Calculated properties

1. TlPaGeO5 (space group C2/c): r2SCAN calculated Eg^dir 2.88 eV, calculated band-gap energy (incl. SOC) 2.76 eV
2. tetragonal Tl₁₀Hg₃Cl₁₆ (space group I4/m): r²SCAN+rVV10 VBM-referenced center of mass of the occupied Cl 3p partial DOS -1.82 eV
3. orthorhombic MgCu₂Zn₃ (space group Cmcm): r2SCAN electronic density of states at the Fermi level N(EF) 0.27 per eV per atom
4. orthorhombic La₈CoNiRh₂ (space group Cmmm): r2SCAN imaginary part of the dielectric constant due to interband transitions at 0.5 eV 47, imaginary part of the dielectric constant due to interband transitions at 0.75 eV 31, imaginary part of the dielectric constant due to interband transitions at 1 eV 26, imaginary part of the dielectric constant due to interband transitions at 1.25 eV 35, imaginary part of the dielectric constant due to interband transitions at 1.5 eV 31, imaginary part of the dielectric constant due to interband transitions at 2 eV 15
5. rhombohedral Ca₂CoSi (space group R3m): r²SCAN+rVV10 ħω_p 3.09 eV, vF,rms 3.36 ×10⁵ m/s, figure of merit ρ0λ 18.9 ×10⁻¹⁶ Ω m², smallest principal plasma frequency 1.98 eV, ħω_p (max) 3.51 eV, figure of merit ρλ along the optimal transport axis 15.1 ×10⁻¹⁶ Ω m²
6. ZnGa8Al2 (space group P4/mmm): r2SCAN mean atomic volume 17.7 Å3/atom
7. tetragonal Mg₄Pd₁₅Zn (space group P4/mmm): r2SCAN partial DOS of Pd 4d states at EF per eV and Pd atom 1.03, partial DOS of Zn 3d states at EF per eV and Zn atom 0.012
8. monoclinic Rb₄GeO₄ (space group P2₁/c): r2SCAN average Bader volume of Rb 26.2 Å³, average Bader volume of Ge 8.4 Å³, average Bader volume of O 18.5 Å³